Simulation summary

compound, system, method, remark, result
"Si(001)-(2×1):H surface with SB steps of the nonrebonded type, bare only at the reaction site", "reaction GeH3* + H* → GeH2* + H2(g) (elimination from an adsorbed fragment; the group's H leaves with the other site's H) at two neighbouring atoms of a step's edge (Si-GeH3 and Si-H), in-plane supercell area 4.73 nm²", r2SCAN+rVV10, other bonds change too; the path's product lies well above the lowest, "ΔE_ZPE of the reaction, with the products at infinite separation -0.15 eV"
otherwise H-covered 4H-SiC(112̄0), "reaction C2H4(g) → C2H4* (addition to dangling bonds; one C atom bonds to the bare site) at a bare Si atom, adjacent C-H group, surface supercell of 1.07 nm²", r2SCAN+rVV10, -, "ZPE contribution to the overall reaction energy, from the separated reactants to the product 0.03 eV"
Si₀.₅Ge₀.₅(100)-(2×1):H (one H per dimer atom), "etch step (*Ge)2(*SiH)GeH + F(g) → (*Ge)2(*SiH)Ge• + HF(g) (F• taking H), A_cell = 1.22 nm²", r2SCAN+rVV10, one random arrangement of the alloy, change in zero-point energy from isolated reactants to isolated products 0.05 eV
hydroxylated α-cristobalite SiO₂(101) with 4.9 single silanols per nm², "reaction O-SiMe2(NMe2)* + O → O-SiMe(NMe2)(CH2)* + OH (hydrogen abstraction by a radical; following O-H* + SiMe2(NMe2)2 → O-SiMe2(NMe2)* + HNMe2; the grafted Si is bonded to one O of the surface), in-plane supercell area 1.63 nm²", r2SCAN+rVV10, -, "zero-point correction to ΔE_rxn, from the separated reactants to the separated products -0.12 eV"
non-crystalline SiCN hydrogenated to 21 at.% H (cell formula Si₄₆N₃₂C₂₆H₂₈), "reaction Si-N + NH3 → Si-NH2 + H-N of one molecule with one Si-N bond, attack at Si bearing 3 N and 1 C, one 1.81 Å bond chosen as representative, leaving N attached to 3 Si with its other bonds 113° and 121° from it", r2SCAN+rVV10, the glass is a bond-switching model; other bonds change too; this glass's gap and easiest reactions may be those of defects, zero-point energy correction to the reaction energy (relative to the free gas and the empty glass) 0.16 eV
"clean Si(001)-2×1, strained by +3.0% in its plane, with its top layer of P", "reaction 2 P (top layer) → P2(g) + a dimer vacancy (desorption of a group V dimer) at the two atoms of one dimer (bare P and bare P), in-plane supercell area 2.51 nm²", r2SCAN+rVV10, for the first to leave a perfect terrace, "ΔE_ZPE of the reaction, with the products at infinite separation -0.07 eV"
"hydroxylated monoclinic HfO2(001), with 7.6 bridging OH per nm²", "reaction O-H* + Hf(NEtMe)4 → O-Hf(NEtMe)3* + HNEtMe (first ligand exchange), 1.06 nm² cell", r2SCAN+rVV10, -, "zero-point correction to ΔE_rxn, from the separated reactants to the separated products 0.02 eV"
Mo(110) with 3.6 Br per nm² on its terrace, "etch step *MoBr2 + *Br → MoBr3(g) (the Mo is an adatom, and takes Br from the terrace), 1.12 nm² cell", r2SCAN+rVV10, other bonds change too; the open-shell product is less sure, ZPE(separated products) − ZPE(reactants) -0.03 eV
"GaN(0001), with three F for every four top Ga atoms", "etch step *GaF2 + HCl(g) → *GaF2-Cl + H (on 1 N) (HCl splitting its H-Cl bond), 1.05 nm² cell", r2SCAN+rVV10, other bonds change too; the polar slab has an unscreened field, ZPE(product) − ZPE(separated reactants) 0.16 eV
NiAl(110) with a terrace Cl coverage of 6.5 nm⁻², "etch step *AlCl + *Cl → AlCl2(g) (the Al is an adatom, and takes Cl from the terrace), 0.92 nm² slab cell", r2SCAN+rVV10, the open-shell product is less sure, ZPE(separated products) − ZPE(reactants) -0.04 eV
"amorphous Si2N2O with 1.7 NH2, 3.4 OH and 3.4 NH per nm²", "etch step (*NH)(*O)SiF2 + HF(g) + HF(g) → (*O)SiF3···*NH2 + HF(g) (HF adding across the Si-N back bond, with a second HF as the proton's relay; once the site has reacted with 1 HF), at the Si that starts bonded to F at 1.58, F at 1.60, O at 1.62 and N at 1.68 Å, 1.18 nm² cell", r2SCAN+rVV10, "its edge-sharing tetrahedra may be unusually reactive; one patch of a glass that a learned potential made; one site of one small amorphous model; the surface is metastable, as it has a lower form", change in zero-point energy from isolated reactants to isolated products 0.16 eV
bare surface of amorphous InGaZnO₄, "reaction H2 → H* + H* (dissociative adsorption), A_cell = 1.16 nm²", r2SCAN+rVV10, a product with both H on O may be much lower; one patch of a glass that a learned potential made, zero-point correction to the reaction energy (from the separated reactants to the product) 0.18 eV
(0001) surface of titanium carrying 0.8 Br per nm² on the terrace, "etch step *TiBr2 + *Br → TiBr3(g) (the Ti is an adatom, and takes Br from the terrace), 1.19 nm² slab cell", r2SCAN+rVV10, other bonds change too; r2SCAN+rVV10's magnetism here may be an artefact; the open-shell product is less sure, ZPE(separated products) − ZPE(reactants) -0.03 eV
"2×1-reconstructed Ge(001), otherwise Cl-terminated", "reaction SiCl2(g) → SiCl2* (addition to dangling bonds; the Si atom bridges the two sites) at the two atoms of one dimer (bare Ge and bare Ge), in-plane supercell area 2.56 nm²", r2SCAN+rVV10, -, "ZPE contribution to the overall reaction energy, from the separated reactants to the product 0.07 eV"
bare α-Al2O3(0001), "etch step HF(g) → F (on 1 Al) + H (on 1 O) (HF splitting its H-F bond, starting over Al and O), 1.37 nm² cell", r2SCAN+rVV10, -, ZPE(product) − ZPE(separated reactants) 0.12 eV
(110) surface of niobium carrying 7.3 F per nm² on the terrace, "etch step *NbO + *F → NbOF(g) (the Nb is an adatom, and takes F from the terrace), 1.23 nm² slab cell", r2SCAN+rVV10, the open-shell product is less sure, ZPE(separated products) − ZPE(reactants) -0.04 eV
"H-covered Si(001)-2×1, with one Sb atom just under the site", "reaction H* + H* → H2(g) (recombinative desorption) at the two atoms of one dimer (Si-H and Si-H), 2.36 nm² cell", r2SCAN+rVV10, -, "ΔE_ZPE of the reaction, with the products at infinite separation -0.15 eV"
"Ru(0001)-(2×2)-O surface (0.25 ML, hcp sites)", "reaction Ti(NMe2)4 → Ti(NMe2)3* + NMe2* (dissociative adsorption), in-plane supercell area 1.01 nm²", r2SCAN+rVV10, other bonds change too, "ZPE contribution to the overall reaction energy, from the separated reactants to the product 0.00 eV"
BPSG with an atomic ratio B:P:Si = 3:2:14 (modeled as Si₂₈B₆P₄O₇₅), "reaction P-O + H2O → P-OH + H-O of one molecule with one P-O bond, at a representative 1.56 Å P–O bond, attacked P coordinated by 4 O, leaving O by 1 P and 1 Si, P–O–Si angle 147°", r2SCAN+rVV10, the glass is a bond-switching model, zero-point energy correction to the reaction energy (relative to the free gas and the empty glass) 0.11 eV
(110) surface of tungsten carrying 0.9 Cl per nm² on the terrace, "etch step *WOCl + *Cl → WOCl2(g) (the W is an adatom, and takes Cl from the terrace), 1.13 nm² slab cell", r2SCAN+rVV10, the open-shell product is less sure, ZPE(separated products) − ZPE(reactants) -0.04 eV
amorphous SiBCN with 8% H (modelled as Si28B24N54C8H10), "reaction Si-C + HF → Si-F + H-C of one molecule with one Si-C bond, at one 1.98 Å bond picked for a low transition state, with the attacked Si bonded to 3 N and 1 C, and the leaving C to 1 B and 3 Si at angles of 97°, 102° and 136° to the bond", r2SCAN+rVV10, the glass is a bond-switching model; other bonds change too; this glass's gap and easiest reactions may be those of defects; the molecule splits at another bond first, zero-point energy correction to the reaction energy (relative to the free gas and the empty glass) 0.16 eV
"hydroxylated wurtzite ZnO(0001), OH_br density = 5.6 nm⁻² (br = bridging)", "reaction O-ZnEt* + O → O-Zn(CH2CH2)* + OH (hydrogen abstraction by a radical; following O-H* + ZnEt2 → O-ZnEt* + C2H6; the grafted Zn is bonded to one O and one OH of the surface), in-plane supercell area 1.08 nm²", r2SCAN+rVV10, "charge probably enters the slab's conduction band, so it's sensitive to the k-mesh and method; the polar slab has an unscreened field", "zero-point correction to ΔE_rxn, from the separated reactants to the separated products -0.10 eV"
glassy In₂O₃, "reaction In-O + HF → In-F + H-O of one molecule with one In-O bond, attack on the In of an InO5 unit at one 2.08 Å bond chosen for a low saddle point, leaving O shared by 3 In at 118° and 119° to that bond", r2SCAN+rVV10, a learned potential made the glass; other bonds change too; the molecule falls apart with no barrier; the attacked bond doesn't fully break; the energy may include a settling of the glass, zero-point energy correction to the reaction energy (relative to the free gas and the empty glass) 0.11 eV
(111) surface of iridium carrying 3.9 Cl per nm² on the terrace, "etch step *IrCl2 + *Cl → IrCl3(g) (the Ir is an adatom, and takes Cl from the terrace), 1.02 nm² slab cell", r2SCAN+rVV10, the open-shell product is less sure, ZPE(separated products) − ZPE(reactants) -0.02 eV
"tetragonal SrTiO₃(001) (clean, TiO₂-terminated)", "etch step F2(g) → F (on 1 O and 1 Ti) + F (on 1 Ti) (F2 breaking its F-F bond), 1.21 nm² slab cell", r2SCAN+rVV10, -, ZPE(product) − ZPE(separated reactants) 0.06 eV